{"formula": "LuFeC₂", "sg": "Amm2", "xc": "r2SCAN meta-GGA", "theoretical band gap [eV]": 0.00}